{"compound": "W(110) with a (2×1) array of threefold-coordinated O adatoms at a coverage of 0.5 ML", "system": "RuO4 adsorbed, 1.13 nm² cell", "method": "rev-vdW-DF2//r2SCAN+rVV10", "remark": "not checked against measurements; a bond of the adsorbed molecule is much longer than in the gas; includes a rearrangement of the surface", "ΔE_ads for the molecularly adsorbed state (negative = stable) [eV]": -6.49}
{"compound": "clean (0001) facet of Ru", "system": "TiI4 adsorbed on a full inhibitor layer of aniline (bound by aniline → C6H6N* + ½ H2; 1.9 per nm²), 1.57 nm² cell", "method": "r2SCAN+rVV10", "remark": "not checked against measurements", "ΔE_ads for the molecularly adsorbed state (negative = stable) [eV]": -3.57}
{"compound": "amorphous SiO2 with 4.1 OH per nm², carrying the product of O-H* + Ru(EtCp)(NC4H4) → O-Ru(EtCp)* + pyrrole", "system": "H2 adsorbed, 1.45 nm² cell", "method": "optB88-vdW//r2SCAN+rVV10", "remark": "not checked against measurements; one patch of a glass that a learned potential made; the precursor's own reaction is doubtful; the slab has a lower form", "ΔE_ads for the molecularly adsorbed state (negative = stable) [eV]": -0.35}
{"compound": "clean (111) facet of Cu", "system": "dimethylbis(methylcyclopentadienyl)hafnium adsorbed on a full inhibitor layer of aniline (bound by aniline → C6H6N* + ½ H2; 5.4 per nm²), 1.48 nm² cell", "method": "rev-vdW-DF2//r2SCAN+rVV10", "remark": "not checked against measurements", "ΔE_ads for the molecularly adsorbed state (negative = stable) [eV]": -0.46}